Relaxed structures from a DFT study of Zr on In's site next to interstitial O in In2O3 (Ia-3)

They can include metastable forms and reference structures, such as a clean host or a free molecule. Learned potentials proposed many of the starting structures, and made any amorphous part.

A periodic cell (In63O97Zr, charge +2, net moment 1 μB), relaxed in HSE06:
161
Lattice="-10.1395 0 10.1395 -10.1395 0 -10.1395 0 -10.1395 -10.1395" pbc="T T T"
O -8.998 -9.104 -16.711
O -11.719 -8.936 -16.328
In -10.17 -7.608 -15.522
In -7.587 -9.805 -15.174
O -13.643 -8.94 -14.099
O -9.023 -8.563 -14.006
O -11.262 -6.621 -14.003
O -6.262 -9.016 -13.64
In -9.793 -10.132 -12.668
In -4.725 -10.138 -12.678
In -12.659 -7.606 -12.691
In -7.607 -7.597 -12.665
In -10.484 -5.065 -12.669
O -11.327 -9.017 -11.707
O -8.953 -6.176 -11.699
O -14.069 -8.601 -11.375
O -3.96 -8.577 -11.338
O -6.184 -6.629 -11.339
O -11.257 -3.505 -11.333
O -8.571 -8.936 -11.248
O -11.726 -6.275 -11.227
In -10.13 -7.599 -10.477
In -12.641 -9.816 -10.156
In -12.659 -4.726 -10.152
In -2.542 -9.788 -10.145
In -7.603 -5.406 -10.136
In -15.166 -7.704 -9.888
In -5.073 -7.602 -9.798
In -10.121 -2.538 -9.807
O -6.627 -8.955 -9.02
O -16.772 -8.878 -9.037
O -3.511 -6.266 -9.019
O -13.798 -6.22 -8.998
O -8.575 -3.864 -9.021
O -11.688 -1.185 -9.047
O -11.266 -8.567 -8.949
O -1.1 -8.559 -8.937
O -9.026 -6.629 -8.936
O -14.064 -3.491 -8.87
O -16.407 -5.271 -8.814
O -14.013 -9.012 -8.591
O -3.865 -9.03 -8.575
O -6.269 -6.188 -8.575
O -11.351 -3.959 -8.568
O -8.937 -1.094 -8.581
O -16.323 -6.268 -7.983
In -15.544 -10.135 -7.588
In -5.407 -10.133 -7.609
In -17.934 -7.781 -7.609
In -12.664 -7.627 -7.608
In -7.601 -7.603 -7.605
In -2.545 -7.595 -7.6
In -9.79 -5.066 -7.599
In -4.737 -5.066 -7.604
In -12.613 -2.463 -7.603
In -7.606 -2.523 -7.598
In -10.505 -0.007 -7.615
Zr -14.673 -4.926 -7.484
O -11.353 -6.186 -6.65
O -8.945 -9.023 -6.641
O -1.191 -6.184 -6.629
O -16.294 -3.969 -6.642
O -6.274 -3.95 -6.637
O -14.012 -1.122 -6.626
O -16.349 -8.559 -6.283
O -6.186 -8.58 -6.258
O -14.082 -6.56 -6.281
O -3.959 -6.625 -6.253
O -9.03 -3.5 -6.26
O -11.241 -1.548 -6.254
O -11.711 -8.946 -6.188
O -18.722 -6.299 -6.222
O -8.576 -6.265 -6.171
O -3.51 -3.87 -6.185
O -6.629 -1.186 -6.18
O -13.581 -3.85 -6.146
In -10.129 -7.616 -5.417
In -15.228 -2.462 -5.368
In -5.068 -2.536 -5.414
In -7.611 -9.8 -5.078
In -2.547 -5.401 -5.066
In -17.754 -4.753 -5.065
In -7.605 -4.728 -5.059
In -12.66 -0.328 -5.056
In -12.621 -5.439 -5.02
In -15.222 -7.605 -4.733
In -5.069 -7.602 -4.724
In -10.128 -2.529 -4.719
O -13.653 -8.937 -3.976
O -16.774 -6.264 -3.964
O -11.707 -3.866 -3.957
O -8.576 -1.187 -3.953
O -9.024 -8.595 -3.879
O -11.25 -6.659 -3.877
O -6.637 -6.269 -3.907
O -1.571 -3.873 -3.947
O -16.331 -3.51 -3.899
O -6.179 -3.508 -3.882
O -14.079 -1.56 -3.864
O -3.956 -1.567 -3.867
O -6.257 -9.034 -3.503
O -14.017 -6.189 -3.523
O -3.881 -6.18 -3.48
O -19.088 -3.966 -3.518
O -8.947 -3.951 -3.49
O -11.33 -1.116 -3.499
In -10.526 -5.058 -2.561
In -7.598 -2.501 -2.563
In -12.687 -7.617 -2.535
In -7.596 -7.648 -2.542
In -15.549 -5.069 -2.534
In -5.413 -5.064 -2.527
In -17.746 -2.543 -2.541
In -12.667 -2.53 -2.52
In -2.535 -2.529 -2.533
In -14.862 -0.018 -2.548
O -9.017 -6.246 -1.674
O -11.342 -9.039 -1.573
O -14.013 -3.954 -1.572
O -16.4 -1.117 -1.571
O -6.261 -1.103 -1.562
O -3.893 -3.951 -1.511
O -6.659 -3.851 -1.164
O -11.254 -3.51 -1.191
O -19.161 -1.572 -1.206
O -9.026 -1.557 -1.195
O -8.573 -8.954 -1.113
O -6.243 -6.613 -1.076
O -11.717 -6.268 -1.121
O -16.775 -3.871 -1.122
O -13.64 -1.197 -1.11
O -3.505 -1.202 -1.104
In -10.165 -7.633 -0.367
In -15.211 -2.534 -0.339
In -5.073 -2.52 -0.346
In -7.85 -5.303 -0.242
In -12.685 -4.731 0.004
In -17.74 -0.351 -0.015
In -7.606 -0.337 -0.003
In -10.164 -2.508 0.339
O -8.955 -6.625 1.134
O -8.619 -3.857 1.089
O -11.705 -1.191 1.126
O -14.103 -3.501 1.195
O -6.177 -1.592 1.197
O -16.322 -1.524 1.194
O -11.342 -3.959 1.567
O -8.941 -1.107 1.566
In -9.806 -5.073 2.528
In -12.678 -2.542 2.539
In -7.613 -2.522 2.522
In -10.479 -0.004 2.542
O -14.006 -1.106 3.505
O -8.97 -3.527 3.864
O -11.24 -1.579 3.873
O -6.64 -1.202 3.941
In -12.67 -0.351 5.073
In -10.133 -2.544 5.407
O -8.567 -1.209 6.173
O -11.334 -1.121 6.631
In -9.799 -0.015 7.594

A periodic cell (In63O97Zr, charge +1), relaxed in HSE06:
161
Lattice="-10.1395 0 10.1395 -10.1395 0 -10.1395 0 -10.1395 -10.1395" pbc="T T T"
O -8.975 -9.068 -16.736
O -11.714 -8.938 -16.326
In -10.159 -7.603 -15.533
In -7.589 -9.8 -15.187
O -13.643 -8.937 -14.089
O -9.023 -8.565 -14.009
O -11.263 -6.626 -14.01
O -6.26 -9.018 -13.639
In -9.797 -10.129 -12.671
In -4.724 -10.138 -12.675
In -12.669 -7.6 -12.678
In -7.602 -7.601 -12.669
In -10.48 -5.067 -12.676
O -11.333 -9.018 -11.705
O -8.944 -6.178 -11.704
O -8.57 -8.937 -11.25
O -14.084 -8.577 -11.344
O -3.955 -8.576 -11.337
O -6.18 -6.633 -11.336
O -11.251 -3.5 -11.335
O -11.704 -6.267 -11.248
In -10.13 -7.601 -10.482
In -12.661 -9.798 -10.144
In -2.538 -9.791 -10.144
In -7.601 -5.412 -10.137
In -12.646 -4.722 -10.15
In -15.194 -7.65 -9.826
In -5.071 -7.608 -9.797
In -10.125 -2.536 -9.799
O -6.628 -8.959 -9.022
O -16.789 -8.936 -9.027
O -3.511 -6.269 -9.022
O -13.668 -6.22 -9
O -8.571 -3.872 -9.023
O -11.693 -1.181 -9.035
O -11.254 -8.571 -8.947
O -1.101 -8.558 -8.94
O -9.024 -6.634 -8.94
O -16.305 -5.218 -8.923
O -14.062 -3.486 -8.88
O -14.014 -9.008 -8.575
O -3.867 -9.032 -8.574
O -6.266 -6.194 -8.574
O -11.333 -3.946 -8.567
O -8.943 -1.108 -8.575
O -16.188 -6.429 -8.156
In -17.858 -7.709 -7.594
In -12.656 -7.612 -7.61
In -7.601 -7.608 -7.605
In -2.541 -7.599 -7.603
In -9.787 -5.068 -7.601
In -4.734 -5.07 -7.605
Zr -14.758 -4.974 -7.553
In -12.628 -2.482 -7.595
In -7.604 -2.532 -7.601
In -10.492 0.001 -7.611
O -8.944 -9.022 -6.637
O -11.338 -6.182 -6.638
O -1.194 -6.183 -6.637
O -16.328 -3.976 -6.598
O -6.27 -3.957 -6.641
O -14.012 -1.115 -6.621
O -16.331 -8.576 -6.266
O -6.183 -8.583 -6.262
O -14.087 -6.563 -6.28
O -3.958 -6.632 -6.257
O -9.028 -3.502 -6.262
O -11.244 -1.549 -6.254
O -11.707 -8.943 -6.187
O -18.728 -6.281 -6.202
O -8.571 -6.265 -6.178
O -13.62 -3.861 -6.173
O -3.508 -3.874 -6.185
O -6.633 -1.193 -6.181
In -10.13 -7.609 -5.413
In -15.221 -2.486 -5.372
In -5.068 -2.537 -5.417
In -7.608 -9.805 -5.079
In -2.543 -5.406 -5.069
In -17.748 -4.743 -5.065
In -7.603 -4.728 -5.064
In -12.666 -0.327 -5.056
In -12.641 -5.421 -5.039
In -15.213 -7.6 -4.736
In -5.071 -7.604 -4.725
In -10.133 -2.529 -4.723
O -13.648 -8.937 -3.97
O -16.772 -6.264 -3.96
O -11.712 -3.863 -3.959
O -1.569 -3.873 -3.951
O -8.578 -1.184 -3.96
O -9.023 -8.588 -3.879
O -11.254 -6.645 -3.876
O -6.638 -6.27 -3.929
O -16.327 -3.503 -3.874
O -6.179 -3.508 -3.891
O -14.086 -1.555 -3.862
O -3.955 -1.565 -3.871
O -6.26 -9.037 -3.509
O -14.015 -6.186 -3.517
O -3.88 -6.179 -3.489
O -19.086 -3.96 -3.515
O -8.951 -3.948 -3.501
O -11.332 -1.112 -3.501
In -10.513 -5.057 -2.553
In -7.599 -2.501 -2.568
In -12.681 -7.61 -2.535
In -7.596 -7.638 -2.537
In -15.55 -5.069 -2.532
In -5.418 -5.074 -2.526
In -17.746 -2.539 -2.535
In -12.672 -2.525 -2.523
In -2.536 -2.532 -2.534
In -14.865 -0.002 -2.532
O -11.34 -9.031 -1.57
O -8.995 -6.217 -1.639
O -14.014 -3.952 -1.57
O -16.403 -1.116 -1.566
O -6.261 -1.102 -1.562
O -3.884 -3.958 -1.524
O -6.659 -3.841 -1.188
O -11.26 -3.503 -1.196
O -19.163 -1.57 -1.201
O -9.03 -1.553 -1.202
O -8.58 -8.953 -1.116
O -6.232 -6.647 -1.135
O -11.712 -6.264 -1.117
O -16.776 -3.875 -1.116
O -13.643 -1.19 -1.107
O -3.505 -1.204 -1.105
In -10.149 -7.618 -0.357
In -15.213 -2.536 -0.341
In -5.074 -2.541 -0.346
In -7.772 -5.314 -0.177
In -12.684 -4.729 0.003
In -17.744 -0.351 -0.006
In -7.608 -0.344 -0.002
In -10.167 -2.505 0.336
O -8.645 -3.843 1.082
O -11.711 -1.187 1.124
O -8.956 -6.62 1.153
O -14.104 -3.505 1.195
O -16.323 -1.555 1.196
O -6.178 -1.597 1.194
O -11.354 -3.959 1.568
O -8.937 -1.106 1.568
In -9.804 -5.068 2.524
In -7.602 -2.555 2.513
In -12.68 -2.54 2.537
In -15.551 -0.001 2.54
In -10.476 -0.003 2.539
In -5.41 -0.004 2.531
O -14.01 -1.11 3.503
O -8.99 -3.52 3.864
O -11.246 -1.573 3.873
O -6.64 -1.21 3.939
In -12.672 -0.347 5.07
In -10.134 -2.54 5.406
O -8.57 -1.204 6.177
O -11.334 -1.118 6.632
In -9.799 -0.009 7.598

A periodic cell (In63O97Zr, charge -1), relaxed in HSE06:
161
Lattice="-10.1395 0 10.1395 -10.1395 0 -10.1395 0 -10.1395 -10.1395" pbc="T T T"
In -10.468 -10.119 -17.758
O -8.948 -9.045 -16.749
O -11.702 -8.936 -16.324
In -10.146 -7.603 -15.539
In -7.588 -9.809 -15.19
O -13.645 -8.934 -14.082
O -9.028 -8.574 -14.005
O -11.268 -6.633 -14.009
O -6.261 -9.032 -13.615
In -14.869 -10.133 -12.663
In -9.813 -10.128 -12.675
In -12.689 -7.589 -12.662
In -7.599 -7.608 -12.669
In -10.486 -5.064 -12.681
O -11.346 -9.012 -11.705
O -8.945 -6.177 -11.71
O -8.582 -8.929 -11.251
O -14.1 -8.569 -11.323
O -3.951 -8.572 -11.33
O -6.18 -6.633 -11.333
O -11.699 -6.257 -11.254
O -11.244 -3.492 -11.344
In -10.139 -7.598 -10.481
In -12.674 -9.786 -10.133
In -2.535 -9.805 -10.149
In -7.596 -5.417 -10.141
In -12.626 -4.699 -10.145
In -15.225 -7.646 -9.765
In -5.068 -7.607 -9.795
In -10.117 -2.534 -9.795
O -16.791 -9.013 -9.015
O -6.641 -8.901 -9.031
O -3.507 -6.266 -9.026
O -13.653 -6.198 -9.022
O -8.546 -3.877 -9.039
O -11.664 -1.164 -9.027
O -11.261 -8.559 -8.941
O -1.095 -8.543 -8.946
O -9.021 -6.636 -8.947
O -13.885 -3.432 -8.923
O -14.007 -9.024 -8.562
O -3.859 -9.021 -8.569
O -6.262 -6.183 -8.574
O -11.262 -3.942 -8.569
O -8.933 -1.118 -8.572
O -16.241 -6.473 -8.297
Zr -14.96 -4.937 -7.771
In -5.399 -10.128 -7.593
In -17.76 -7.661 -7.566
In -12.693 -7.585 -7.596
In -7.601 -7.606 -7.607
In -2.532 -7.599 -7.608
In -9.775 -5.077 -7.607
In -4.724 -5.072 -7.614
In -12.603 -2.499 -7.574
In -7.595 -2.546 -7.614
O -6.265 -3.971 -6.668
O -8.942 -9.025 -6.635
O -11.332 -6.185 -6.639
O -1.204 -6.181 -6.634
O -13.993 -1.098 -6.606
O -16.367 -4.03 -6.486
O -6.185 -8.584 -6.255
O -14.117 -6.588 -6.287
O -3.96 -6.64 -6.26
O -9.024 -3.504 -6.282
O -11.228 -1.538 -6.257
O -11.706 -8.947 -6.191
O -16.315 -8.637 -6.219
O -18.742 -6.28 -6.163
O -8.568 -6.272 -6.186
O -13.684 -3.883 -6.247
O -3.505 -3.88 -6.19
O -6.64 -1.214 -6.19
In -10.143 -7.608 -5.411
In -15.214 -2.522 -5.38
In -5.063 -2.537 -5.436
In -7.599 -9.822 -5.083
In -12.702 -5.409 -5.093
In -2.543 -5.41 -5.069
In -7.603 -4.724 -5.086
In -12.673 -0.323 -5.059
In -17.765 -4.742 -5.045
In -15.201 -7.603 -4.741
In -5.078 -7.605 -4.72
In -10.154 -2.548 -4.739
O -6.644 -6.274 -3.951
O -11.743 -3.872 -3.978
O -1.574 -3.871 -3.954
O -6.191 -3.496 -3.958
O -8.603 -1.186 -3.985
O -13.646 -8.949 -3.95
O -9.018 -8.576 -3.88
O -11.266 -6.632 -3.884
O -16.779 -6.275 -3.947
O -14.097 -1.555 -3.86
O -3.953 -1.568 -3.881
O -16.321 -3.494 -3.832
O -8.985 -3.957 -3.556
O -6.268 -9.023 -3.495
O -14.019 -6.187 -3.506
O -3.886 -6.178 -3.501
O -19.094 -3.949 -3.506
O -11.345 -1.111 -3.508
In -5.438 -5.059 -2.559
In -7.632 -2.499 -2.604
In -9.798 -10.133 -2.541
In -12.674 -7.607 -2.535
In -7.608 -7.591 -2.51
In -15.554 -5.073 -2.535
In -10.483 -5.074 -2.542
In -17.744 -2.536 -2.532
In -12.68 -2.534 -2.536
In -2.56 -2.528 -2.518
In -4.733 -0.026 -2.506
O -11.327 -9.017 -1.562
O -8.951 -6.182 -1.566
O -14.017 -3.955 -1.568
O -16.401 -1.117 -1.566
O -6.282 -1.141 -1.56
O -3.906 -3.964 -1.54
O -6.769 -3.904 -1.374
O -11.267 -3.5 -1.212
O -19.161 -1.568 -1.202
O -9.055 -1.534 -1.221
O -8.572 -8.952 -1.117
O -6.193 -6.625 -1.123
O -11.709 -6.261 -1.117
O -16.777 -3.878 -1.112
O -13.641 -1.189 -1.109
O -3.519 -1.207 -1.101
In -10.109 -7.577 -0.338
In -5.177 -2.661 -0.278
In -15.211 -2.542 -0.348
In -7.534 -5.315 0.043
In -12.679 -4.727 -0.003
In -17.744 -0.361 -0.006
In -7.605 -0.325 -0.003
In -10.17 -2.505 0.323
O -6.113 -4.095 1.073
O -8.739 -3.868 1.072
O -11.711 -1.182 1.118
O -8.945 -6.618 1.197
O -14.106 -3.505 1.19
O -16.314 -1.589 1.192
O -6.15 -1.436 1.186
O -11.391 -3.963 1.573
O -8.924 -1.123 1.551
In -7.491 -2.661 2.4
In -9.814 -5.065 2.529
In -12.679 -2.538 2.531
In -15.557 -0.018 2.536
In -10.462 -0.008 2.529
O -14.008 -1.117 3.498
O -8.988 -3.513 3.848
O -11.253 -1.567 3.87
O -6.627 -1.236 3.932
In -12.671 -0.343 5.075
In -10.128 -2.538 5.387
O -8.572 -1.198 6.183
O -11.329 -1.121 6.633

A periodic cell (In63O97Zr, charge +2, net moment 1 μB), relaxed in DD-r2SCAN (23.2% exact exchange):
161
Lattice="-10.079 0 10.079 -10.079 0 -10.079 0 -10.079 -10.079" pbc="T T T"
O -8.943 -9.053 -16.609
O -11.649 -8.881 -16.227
In -10.108 -7.562 -15.428
In -7.541 -9.746 -15.084
O -13.561 -8.885 -14.016
O -8.971 -8.51 -13.919
O -11.191 -6.582 -13.917
O -6.226 -8.965 -13.559
In -9.734 -10.071 -12.592
In -4.696 -10.077 -12.601
In -12.583 -7.561 -12.614
In -7.56 -7.552 -12.588
In -10.42 -5.036 -12.592
O -11.261 -8.967 -11.636
O -8.896 -6.137 -11.628
O -13.99 -8.546 -11.308
O -3.938 -8.525 -11.272
O -6.143 -6.59 -11.272
O -11.186 -3.484 -11.266
O -8.519 -8.881 -11.177
O -11.655 -6.241 -11.157
In -10.068 -7.555 -10.413
In -12.568 -9.756 -10.094
In -2.526 -9.731 -10.084
In -7.557 -5.374 -10.074
In -12.581 -4.697 -10.091
In -15.081 -7.655 -9.826
In -5.042 -7.557 -9.739
In -10.061 -2.523 -9.748
O -6.587 -8.899 -8.968
O -16.673 -8.829 -8.987
O -13.711 -6.185 -8.95
O -3.489 -6.231 -8.967
O -8.524 -3.84 -8.968
O -11.617 -1.179 -8.995
O -11.195 -8.516 -8.893
O -1.088 -8.507 -8.88
O -8.975 -6.59 -8.879
O -16.314 -5.24 -8.776
O -13.98 -3.464 -8.819
O -13.929 -8.959 -8.539
O -3.838 -8.98 -8.523
O -6.233 -6.148 -8.522
O -11.286 -3.937 -8.514
O -8.881 -1.085 -8.528
O -16.227 -6.243 -7.956
In -5.374 -10.073 -7.563
In -17.827 -7.736 -7.567
In -12.588 -7.582 -7.563
In -7.556 -7.558 -7.558
In -2.529 -7.55 -7.554
In -9.731 -5.036 -7.552
In -4.709 -5.036 -7.557
In -7.56 -2.509 -7.551
In -12.538 -2.447 -7.556
In -10.442 -0.007 -7.568
In -15.451 -10.075 -7.544
Zr -14.588 -4.899 -7.441
O -8.889 -8.972 -6.601
O -11.288 -6.146 -6.61
O -1.185 -6.145 -6.59
O -16.207 -3.95 -6.602
O -6.238 -3.93 -6.596
O -13.926 -1.113 -6.585
O -16.249 -8.505 -6.25
O -6.146 -8.529 -6.222
O -3.938 -6.586 -6.217
O -13.999 -6.527 -6.242
O -18.608 -6.265 -6.185
O -8.978 -3.479 -6.223
O -11.171 -1.539 -6.216
O -11.641 -8.891 -6.147
O -8.525 -6.23 -6.13
O -13.503 -3.822 -6.103
O -3.487 -3.845 -6.144
O -6.589 -1.18 -6.139
In -10.068 -7.571 -5.383
In -5.037 -2.521 -5.381
In -15.137 -2.448 -5.333
In -7.566 -9.743 -5.047
In -12.546 -5.405 -4.988
In -2.531 -5.369 -5.035
In -17.649 -4.727 -5.036
In -7.559 -4.701 -5.027
In -12.584 -0.326 -5.024
In -15.131 -7.561 -4.705
In -5.039 -7.557 -4.696
In -10.067 -2.513 -4.69
O -13.571 -8.882 -3.955
O -8.973 -8.544 -3.854
O -11.181 -6.62 -3.851
O -16.674 -6.23 -3.942
O -6.597 -6.234 -3.886
O -11.637 -3.839 -3.936
O -1.561 -3.849 -3.925
O -16.23 -3.491 -3.873
O -6.138 -3.486 -3.856
O -8.524 -1.181 -3.932
O -13.996 -1.552 -3.838
O -3.934 -1.558 -3.842
O -6.221 -8.984 -3.482
O -13.931 -6.149 -3.501
O -3.855 -6.141 -3.459
O -18.971 -3.947 -3.496
O -8.89 -3.93 -3.466
O -11.263 -1.106 -3.476
In -12.611 -7.572 -2.52
In -7.55 -7.604 -2.526
In -15.455 -5.039 -2.518
In -10.464 -5.028 -2.547
In -5.38 -5.034 -2.51
In -17.64 -2.529 -2.526
In -12.59 -2.514 -2.503
In -7.55 -2.484 -2.547
In -2.52 -2.516 -2.517
In -14.773 -0.017 -2.532
O -8.965 -6.211 -1.671
O -11.277 -8.989 -1.564
O -13.926 -3.933 -1.563
O -16.304 -1.109 -1.562
O -6.225 -1.093 -1.552
O -3.866 -3.931 -1.503
O -6.617 -3.823 -1.152
O -11.183 -3.489 -1.186
O -19.049 -1.565 -1.2
O -8.973 -1.549 -1.189
O -8.522 -8.9 -1.103
O -6.208 -6.571 -1.072
O -11.648 -6.233 -1.111
O -16.675 -3.847 -1.111
O -13.559 -1.191 -1.099
O -3.482 -1.197 -1.094
In -10.104 -7.588 -0.366
In -15.12 -2.52 -0.336
In -5.042 -2.505 -0.343
In -7.81 -5.266 -0.248
In -12.609 -4.704 0.005
In -17.634 -0.351 -0.014
In -7.56 -0.335 -0.001
In -10.104 -2.491 0.337
O -8.902 -6.583 1.125
O -8.566 -3.83 1.082
O -11.638 -1.184 1.118
O -14.021 -3.48 1.191
O -6.138 -1.583 1.194
O -16.222 -1.519 1.19
O -11.276 -3.938 1.558
O -8.886 -1.097 1.557
In -9.747 -5.043 2.512
In -12.602 -2.526 2.525
In -7.569 -2.507 2.508
In -10.416 -0.003 2.528
O -13.92 -1.096 3.484
O -8.922 -3.506 3.84
O -11.17 -1.57 3.848
O -6.601 -1.198 3.921
In -12.594 -0.349 5.044
In -10.073 -2.531 5.374
O -8.515 -1.205 6.134
O -11.268 -1.113 6.592
In -9.74 -0.017 7.55

A periodic cell (In63O97Zr, charge +1), relaxed in DD-r2SCAN (23.2% exact exchange):
161
Lattice="-10.079 0 10.079 -10.079 0 -10.079 0 -10.079 -10.079" pbc="T T T"
In -10.43 -10.078 -17.644
O -8.921 -9.018 -16.634
O -11.645 -8.882 -16.226
In -10.099 -7.558 -15.44
In -7.545 -9.741 -15.097
O -13.563 -8.882 -14.007
O -8.972 -8.512 -13.923
O -11.194 -6.587 -13.924
O -6.225 -8.967 -13.558
In -9.739 -10.068 -12.595
In -12.595 -7.554 -12.601
In -7.557 -7.556 -12.592
In -10.417 -5.038 -12.6
O -11.269 -8.967 -11.635
O -8.888 -6.139 -11.634
O -14.005 -8.523 -11.277
O -3.935 -8.525 -11.271
O -6.141 -6.595 -11.27
O -11.181 -3.479 -11.27
O -8.519 -8.882 -11.18
O -11.635 -6.232 -11.177
In -10.07 -7.557 -10.418
In -12.588 -9.738 -10.082
In -2.523 -9.734 -10.084
In -7.556 -5.379 -10.076
In -12.57 -4.693 -10.089
In -15.107 -7.6 -9.768
In -5.042 -7.564 -9.739
In -10.065 -2.521 -9.741
O -16.689 -8.882 -8.977
O -6.589 -8.904 -8.971
O -13.585 -6.187 -8.95
O -3.49 -6.234 -8.972
O -8.52 -3.847 -8.971
O -11.622 -1.176 -8.984
O -11.184 -8.52 -8.891
O -1.091 -8.506 -8.885
O -8.973 -6.595 -8.884
O -16.203 -5.183 -8.888
O -13.975 -3.458 -8.829
O -13.93 -8.955 -8.524
O -3.842 -8.982 -8.523
O -6.231 -6.154 -8.523
O -11.267 -3.925 -8.514
O -8.887 -1.098 -8.523
O -16.101 -6.389 -8.11
In -17.753 -7.665 -7.551
In -12.581 -7.568 -7.563
In -7.556 -7.563 -7.559
In -2.527 -7.554 -7.558
In -9.729 -5.038 -7.555
In -4.706 -5.04 -7.56
In -7.559 -2.516 -7.555
Zr -14.669 -4.944 -7.506
In -12.551 -2.465 -7.549
O -8.889 -8.972 -6.598
O -11.274 -6.142 -6.599
O -1.19 -6.144 -6.598
O -16.237 -3.955 -6.559
O -6.236 -3.936 -6.602
O -13.927 -1.106 -6.581
O -16.232 -8.523 -6.232
O -6.144 -8.533 -6.228
O -3.938 -6.593 -6.222
O -14.002 -6.529 -6.24
O -18.616 -6.246 -6.164
O -8.977 -3.48 -6.226
O -11.173 -1.538 -6.218
O -11.637 -8.888 -6.146
O -8.52 -6.231 -6.139
O -13.538 -3.832 -6.129
O -3.487 -3.849 -6.145
O -6.594 -1.187 -6.142
In -10.07 -7.564 -5.38
In -5.038 -2.521 -5.385
In -15.131 -2.47 -5.338
In -7.563 -9.749 -5.049
In -12.565 -5.388 -5.008
In -2.528 -5.374 -5.039
In -17.644 -4.717 -5.035
In -7.558 -4.701 -5.033
In -12.591 -0.324 -5.025
In -15.123 -7.557 -4.708
In -5.042 -7.56 -4.698
In -10.072 -2.514 -4.694
O -13.566 -8.883 -3.949
O -8.974 -8.539 -3.855
O -11.184 -6.606 -3.851
O -16.673 -6.23 -3.939
O -6.599 -6.236 -3.91
O -11.643 -3.836 -3.937
O -1.561 -3.849 -3.93
O -6.14 -3.487 -3.865
O -8.527 -1.178 -3.939
O -16.227 -3.483 -3.85
O -3.935 -1.557 -3.846
O -14.005 -1.545 -3.835
O -6.226 -8.988 -3.49
O -13.93 -6.146 -3.494
O -3.856 -6.14 -3.469
O -18.971 -3.941 -3.493
O -8.895 -3.927 -3.479
O -11.267 -1.102 -3.478
In -7.553 -2.485 -2.553
In -12.606 -7.565 -2.52
In -7.553 -7.594 -2.525
In -15.457 -5.039 -2.517
In -10.451 -5.026 -2.538
In -5.386 -5.044 -2.511
In -17.641 -2.525 -2.521
In -12.597 -2.509 -2.507
In -2.522 -2.519 -2.519
In -14.777 -0.001 -2.516
In -4.696 0.001 -2.52
O -11.275 -8.981 -1.562
O -8.943 -6.183 -1.635
O -13.929 -3.931 -1.561
O -16.307 -1.107 -1.559
O -6.226 -1.092 -1.552
O -3.859 -3.939 -1.516
O -6.62 -3.815 -1.179
O -11.19 -3.482 -1.19
O -19.051 -1.563 -1.196
O -8.979 -1.545 -1.197
O -8.53 -8.899 -1.107
O -6.196 -6.608 -1.134
O -11.644 -6.229 -1.108
O -16.677 -3.85 -1.107
O -13.563 -1.184 -1.096
O -3.484 -1.2 -1.096
In -10.089 -7.574 -0.356
In -15.122 -2.521 -0.338
In -5.045 -2.528 -0.343
In -7.73 -5.282 -0.181
In -12.609 -4.702 0.003
In -17.639 -0.35 -0.007
In -7.562 -0.343 -0.002
In -10.107 -2.489 0.334
O -8.905 -6.58 1.145
O -8.593 -3.819 1.073
O -11.643 -1.182 1.115
O -14.023 -3.484 1.19
O -6.139 -1.588 1.189
O -16.223 -1.546 1.191
O -11.289 -3.938 1.559
O -8.883 -1.098 1.559
In -9.747 -5.039 2.507
In -12.605 -2.525 2.522
In -7.557 -2.542 2.498
In -15.458 -0.001 2.524
In -10.414 -0.003 2.524
In -5.378 -0.005 2.515
O -13.925 -1.1 3.481
O -8.941 -3.499 3.839
O -11.177 -1.565 3.848
O -6.602 -1.206 3.918
In -12.597 -0.345 5.04
In -10.075 -2.527 5.372
O -8.519 -1.201 6.137
O -11.269 -1.111 6.592
In -9.742 -0.011 7.552
